First-principles data

Within G0W0 from r2SCAN, with spin-orbit coupling where it matters, at 300 K, GeSe (Pmn21, No. 31) (start: r²SCAN, carriers: electrons) is found to have an n-type DOS effective mass md* at the G₀W₀ level of 0.33 m0.